Calculated properties

Calculations on Y on Hf's site in monoclinic HfO2 (P21/c) (net spin 1 μB at charge 0 and 0 μB at charge -1) with DD-r2SCAN (remark: the same atoms are lower as another defect; such values missed their lab check) yield a vertical PL energy, conduction band electron captured by the defect at q = 0 of 4.23 eV. Calculations on the etch step *CuF + *F → CuF2(g) (the Cu is an adatom, and takes F from the terrace) on Cu(111) with 4.6 F/nm² on the terrace (surface area of 0.88 nm² per cell) with r2SCAN+rVV10 (remark: not checked against measurements) yield a ΔE$_{r}$ for forming the adsorbed products, before they desorb of -0.42 eV. With r2SCAN+rVV10, we obtain for the etch step (*O)2SiF2 + CH2F2(g) → (*O)SiF3 + *OCH2F (CH2F2 breaking the Si-O back bond; once the site has reacted with 1 HF) on a-SiO$_{2}$ surface with OH coverage of 4.1 nm⁻² (at the Si atom initially bonded to two F (1.57, 1.58 Å) and two O (1.60, 1.61 Å), 1.61 Å bond cleaved, 1.45 nm² surface cell) (remark: this method missed its lab check on barriers; one patch of a glass that a learned potential made; one site of one small amorphous model; the surface is metastable, as it has a lower form) an E$_{a}$ (from the adsorbed state) of 2.30 eV, a transition-state energy relative to the separated reactants of 1.82 eV and a reverse activation energy of 2.28 eV. With r2SCAN ΔSCF on HSE06 geometries, we obtain for the mean line of the regular O atoms inside the amorphous SiO2 in a stack of SiO2 on 4H-SiC(1-100) (remark: one small model of the interface) an O 1s CEBE (zero at E$_{V}$ of 4H-SiC, scale calibrated to one measured line) of 531.18 eV. Calculations on the bond-breaking step RuO$_{2}$* → RuO* + O* on silicon-precovered ruthenium (0001), 15.7 Si nm⁻² (in-plane cell area 1.02 nm²) with harmonic transition-state theory on r2SCAN+rVV10//rev-vdW-DF2 (remark: the same calculation in rev-vdW-DF2 missed its lab check on clean surfaces' barriers; the layer is metastable; no saddle was found on the path) yield a 200 °C forward rate constant, log10(k/s⁻¹) of 13.0, a 300 °C forward rate constant, log10(k/s⁻¹) of 13.1, a 400 °C forward rate constant, log10(k/s⁻¹) of 13.1, a 300 °C reverse rate constant per site at unit coverages, log10(k/s⁻¹) of 8.2 and a log10 of the reactive sticking coefficient at 300 °C of 0.0. With LDA on r2SCAN geometries, we obtain for the (111) coherent twin boundary in Si (elemental silicon) (Fd$\bar{3}$m) (ε$_{⊥}$ = −3% (tension positive), energies as enthalpies at the resulting constant normal stress) (remark: not checked against measurements) a planar fault energy of 18.4 mJ/m². Calculations on an arsenic-for-oxygen substitution (As$_{\mathrm{O}}$) in ZnO (zinc(II) oxide) (charge 0, spin 1/2, about Cs symmetry, nucleus: Zn with 3 O at 1.95 to 1.97 Å and 1 As at 2.33 Å, 2.33 Å from the atom with the most spin, mean of 2 alike) with r2SCAN on HSE06 geometries yield a C$_{Q}$(⁶⁷Zn) of 13.6 MHz and an integrated spin magnetization in the atom's Voronoi volume of 0.049 electrons. Calculations on the reaction PH* → H* + P* on Ni/Si-terminated NiSi(010) (axes b < a < c) with harmonic transition-state theory on rev-vdW-DF2 (remark: this method missed its lab check on barriers) yield a 200 °C forward rate constant, log10(k/s⁻¹) of 12.2, a 300 °C forward rate constant, log10(k/s⁻¹) of 12.3, a 400 °C forward rate constant, log10(k/s⁻¹) of 12.5 and a 300 °C reverse rate constant per site at unit coverages, log10(k/s⁻¹) of 8.2. With TASK on r2SCAN geometries, we obtain for F-43m GaAs containing 3.4×10²⁰ cm⁻³ of Se_As defects (1.56% of As sites) (regularly spaced neutral dopants, constrained to the pristine r2SCAN cell, no SO coupling) (remark: not checked against measurements) a number of free electrons per dopant atom of 1. With HSE, we obtain for a germanium-for-zirconium substitution (Ge$_{\mathrm{Zr}}$) in baddeleyite (zirconium oxide) (total magnetic moment 0 μB for q = 0 and 1 μB for q = -1) (remark: one charge is never the lowest (negative U); such values missed their lab check) a ΔE$_{rel}$ at q = 0, initial geometry q = -1 of 1.92 eV, a Huang–Rhys factor in charge state 0, starting from the geometry of charge state -1 of 44, an effective phonon energy ħΩ in charge state 0, along the 0/-1 configuration coordinate of 41 meV and an effective phonon energy ħΩ in charge state -1, along the 0/-1 configuration coordinate of 28 meV. Calculations on a silicon-for-nitrogen substitution (Si$_{\mathrm{N}}$) in AlN (aluminium nitride) (total magnetic moment 1 μB for q = +4 and 2 μB for q = +3) with HSE (remark: it has rearranged away from the named sites; one charge is never the lowest (negative U); an unsure charge correction; such energies were too low in their lab check) yield a vertical PL energy, conduction band electron captured by the defect at q = +4 of 2.50 eV and a vertical valence-band-to-defect transition energy, initial charge +4 of 3.09 eV. Calculations on the surface step Ti(CH$_{3}$)Br$_{3}$* + H* → TiBr$_{3}$* + CH$_{4}$* on γ-TiAl(110) terminated by Al with harmonic transition-state theory on r2SCAN+rVV10//rev-vdW-DF2 (remark: the same calculation in rev-vdW-DF2 missed its lab check on barriers; the energy of spin polarization is rev-vdW-DF2's; a much lower path may exist; the slab's lower magnetic state isn't used) yield a 300 °C reverse rate constant per site at unit coverages, log10(k/s⁻¹) of -0.5. Calculations on the electron-induced dipolar dissociation of gaseous RuI(CO)$_{3}$ into I⁻ and Ru(CO)$_{3}$⁺ with r2SCAN-D4//ωB97X-D3(BJ) (remark: not checked against measurements) yield a thermochemical onset at 0 K of 7.16 eV. Calculations on an O atom (bonded to 1 In and 3 Zn; 3.17 Å from the defect) at an O vacancy holding one H (charge +1; as H on metal; the missing O was bonded to 1 Ga and 2 Zn; nearest metals Ga at 1.7 Å, Zn at 1.8 Å, Zn at 2.4 Å, Zn at 3.3 Å and Zn at 3.4 Å) in amorphous InGaZnO4 of low density (5.53 g/cm³) with HSE06 on r2SCAN geometries (remark: such values missed their lab check; a learned potential made the glass) yield a ¹⁷O NMR quadrupolar coupling parameter C_Q of 3.14 MHz. With r2SCAN-D4//ωB97X-D3(BJ), we obtain for the gas-phase dissociative ionization e⁻ + MoCl(NH2) → MoCl + NH2⁺ + 2 e⁻ (remark: not checked against measurements) a thermochemical onset at 0 K of 14.37 eV. Calculations on a rutile cell of 16 TiO$_{2}$ formula units with 1 Ti replaced with Sc and 1 H inserted interstitially (lowest-energy config. found, stress σ = 0, s.g. P1) with r2SCAN+rVV10 (remark: not checked against measurements; the rutile cell can't hold a distortion that may lower it) yield a relative contribution of O orbitals to the VB edge of 0.97, a Ti-projected weight of the conduction band edge of 0.95 and an O-projected weight of the conduction band edge of 0.05. Calculations on an In atom (bonded to 5 O; to 6 O without the defect; 2.94 Å from the defect) at interstitial H (charge -1; as H on metal; nearest metals In at 1.8 Å, Zn at 1.9 Å, Ga at 2.7 Å, In at 2.9 Å and In at 3.3 Å) in amorphous In-Ga-Zn oxide (In:Ga:Zn = 3:1:1) with r²SCAN (remark: such values missed their lab check, which had only other elements; a learned potential made the glass; usually not the lowest form at this charge) yield a C_Q(¹¹⁵In) of 194 MHz and a quadrupolar asymmetry parameter η$_{Q}$ of 0.43. With ωB97M-V//r2SCAN+rVV10, we obtain for H$_{2}$O adsorbed on a clean amorphous Al$_{2}$O$_{3}$ surface (intact molecule, surface coverage 0.90 nm^-2) (remark: not checked against measurements; one small patch, and a learned potential made the glass; at best metastable, as a reacted form is lower in r2SCAN+rVV10) a binding energy to the surface (negative if bound) of -1.31 eV. With r2SCAN-D4/SMD//B3LYP-D4 with no outer waters, we obtain for the aqueous conversion of [Cu(C3H4N2)(OH)(H2O)3]⁺ (square pyramidal, doublet, ligand bound by 1 ring N, protonated at ring N) to [Cu(C3H4N2)(OH)(H2O)2]⁺ (square planar, doublet, ligand bound by 1 ring N, protonated at ring N) (balanced by liquid water; ligand, in any protonation state: imidazole) (remark: not checked against measurements) a change in standard Gibbs free energy at 25 °C of 2.4 kJ mol⁻¹. Calculations on an O dangling bond (backed by one Si) near the interface of SiO2 on Si(111) (model 2) (0.7 Å into the amorphous SiO2 from interface 2) with HSE (remark: one site in one model) yield a total spin magnetic moment (q = -1) of 0.00 Bohr magnetons, a d(O–Si), shortest bond of the O atom, q = -1 of 1.549 Å and an IAO charge of the O atom, charge state -1 of -0.96 e. With r2SCAN+rVV10, we obtain for 3R-stacked bilayer MoSe$_{2}$ (AbA BcB) (ε$_{xx}$ = ε$_{yy}$ = -1%, atomic planes listed from the bottom, A/B/C for anions and a/b/c for cations) (remark: not checked against measurements) an interlayer distance between facing atomic planes of 3.270 Å, an electrostatic potential jump from the vacuum below to the vacuum above of -45.6 mV, an interlayer shear frequency ω$_{S}$ in the rigid-layer model of 16.2 cm⁻¹, a rigid-layer compressional mode frequency of 28.6 cm⁻¹, an energy splitting of the two highest occupied bands at K of 49 meV and an average electrostatic potential at the top-layer atoms relative to the bottom-layer atoms of -43.5 mV. Calculations on the first intermediate in the aqueous cleavage of the Si-O bond of Si(OH)F2-OSiH3 (a cluster model of SiO2) by F⁻ with NH4⁺ (3 further explicit waters, etchant at 1 mol/L, its parts already together, associative path; at this point: adduct) with ωB97M-V/SMD//B3LYP-D4 yield a Si–O(leaving group) Wiberg bond index of 0.64, an IAO atomic charge at the Si centre of 1.99 e and an intrinsic atomic orbital (IAO) charge of the departing oxygen of -1.02 e. With detailed balance with unit sticking on r2SCAN+rVV10//rev-vdW-DF2, we obtain for the CH$_{3}$NCH$_{2}$ adsorbate on the Al/Ni-terminated NiAl(110) facet (remark: the same calculation in rev-vdW-DF2 missed its lab check on binding energies) a log10 k$_{des}$ (s⁻¹) at 200 °C of 4.7, a log10 k$_{des}$ (s⁻¹) at 300 °C of 7.0 and a log10 k$_{des}$ (s⁻¹) at 400 °C of 8.6. Calculations on the Σ35 (513)[11-2] symmetric tilt grain boundary in rock-salt TiN with GGA-PBEsol (remark: not checked against measurements) yield a grain boundary energy per unit area of 2.640 J/m2. Calculations on the etch step (*N)2(*NH)Si(OH) + HF(g) → (*N)2SiF(OH)···*NH2 (HF adding across the Si-N back bond (to *NH), with a neighbouring group of the surface as the proton's relay) on β-Si$_{3}$N$_{4}$(0001) with OH and NH coverages of 6.0 and 6.0 nm⁻² (simulation cell of 1.50 nm²) with transition-state theory on HSE06-D3(BJ)//r2SCAN+rVV10 with a CCSD(T) cluster correction (remark: r2SCAN+rVV10 missed its lab check on barriers; the surface is metastable, as it has a lower form) yield a log10 reaction rate (s⁻¹ per free site, from gas, 1 Torr, 25 °C) of -12.0, a log10 reaction rate (s⁻¹ per free site, from gas, 1 Torr, 250 °C) of -5.9, a log10 reaction rate (s⁻¹ per free site, from gas, 1 Torr, 600 °C) of -2.6, a common logarithm of the rate coefficient in s⁻¹ for crossing the barrier from the adsorbed state at 25 °C of -7.9, a common logarithm of the rate coefficient in s⁻¹ for crossing the barrier from the adsorbed state at 250 °C of 0.8 and a common logarithm of the rate coefficient in s⁻¹ for crossing the barrier from the adsorbed state at 600 °C of 5.4. With TASK, we obtain for Li2Pt (P6/mmm) (remark: not checked against measurements; the lattice has imaginary phonons at 295 K in one or more functionals) a Fermi surface area (both spin channels included) of 22.6 Å⁻², an average Fermi velocity of 10.8 ×10⁵ m/s and a density of states at the Fermi level of 0.191 states/(eV atom). Calculations on gaseous AsO2Br⁺ (doublet, cation of: bromodioxoarsenic) with ωB97X-D3(BJ) yield a charge on the As atom from Hirshfeld population analysis (HPA) of 0.82 e, an algebraically smallest Hirshfeld charge of an individual oxygen atom of -0.18 e, a highest Hirshfeld charge on any O atom of 0.03 e, a charge on the Br atom from Hirshfeld population analysis (HPA) of 0.33 e, a net Hirshfeld spin population at the As site of 0.03 and a minimum stockholder (Hirshfeld) spin population at an individual O atom of 0.02. Calculations on out-diffusion of B at the tetragonal MoSi$_{2}$(112) surface with Si termination (1.2 B atoms/nm², from the most stable subsurface site within 2.15 Å of the surface to the most stable surface site) with RPBE + harmonic transition-state theory on rescaled rev-vdW-DF2 geometries and vibrations (remark: not checked against measurements) yield a log₁₀(k/s⁻¹) at 200 °C of 4.0, a log₁₀(k/s⁻¹) at 300 °C of 5.6 and a log₁₀(k/s⁻¹) at 400 °C of 6.7. Calculations on the CH$_{3}$CHCH$_{2}$ adsorbate on the Al/Sc-terminated Al$_{3}$Sc(111) facet with r2SCAN+rVV10//rev-vdW-DF2 (remark: the same calculation in rev-vdW-DF2 missed its lab check) yield a ΔE$_{ads}$ (negative for stable adsorption) of -1.00 eV and an E$_{f}$ (vs. CH$_{4}$(g), H$_{2}$(g)) of 2.17 eV. Calculations on baddeleyite-type TiO2 with 2 Zr for Ti in 8 formula units (disorder modeled by one quasirandom supercell at zero stress) with r2SCAN+rVV10 (remark: not checked against measurements; these methods wrongly put other TiO2 phases below rutile; the baddeleyite-type cell's phonons weren't tested) yield an E − E$_{rutile}$ of 6.8 meV per formula unit. With transition-state theory on optB88-vdW//r2SCAN+rVV10 (no better than guessing on published processes), we obtain for the initial uptake of MoCl5 after the inhibitor aniline (100 Pa; a full layer wherever it stays) on bare Mo(110) versus bare amorphous Al2O3 (precursor supplied at 10 Pa) (remark: r2SCAN+rVV10 missed its lab check on sticking probabilities; first steps on ideal surfaces, not a film's selectivity; one patch of a glass that a learned potential made; this approach missed its lab check on selectivity; uptake on bare Al2O3 may be too high) a log10 of the uptake rate on Mo(110) over that on bare Al2O3 (250 °C) of 0.0 and a log10 of the uptake rate on Mo(110) over that on bare Al2O3 (550 °C) of -1.7. With LAK on r2SCAN geometries, we obtain for a Zn atom (bonded to 4 O; 3.90 Å from the defect) at an O vacancy holding one H (charge -1; as H on metal; the missing O was bonded to 1 Ga and 3 Zn; nearest metals Ga at 1.6 Å, Zn at 1.6 Å, Ga at 2.0 Å, Ga at 3.2 Å and Ga at 3.3 Å) in amorphous In-Ga-Zn-O (In:Ga:Zn = 1:3:2) (remark: such values missed their lab check; a learned potential made the glass; it may ionize in a larger cell; metals trap two of the electrons, and in HSE06 such forms are almost never as stable as charge +1) a zinc-67 quadrupolar coupling C_Q of 24.9 MHz.